First-principles data

| Crystal | Case | Functional | Cl-Si Mayer bond order (additional bond between the two reactants) | Total Hirshfeld charge on the first reactant's atoms [e] | Net spin population on the first reactant's atoms |
|---|---|---|---|---|---|
| gas-phase silyl-transfer TS leading from the reactants MoCl4 and Si2Cl6 to the products Mo(SiCl3)Cl3 and SiCl4 | S = 1 pathway | ωB97X-D3(BJ) | 0.21 | -0.10 | 1.81 |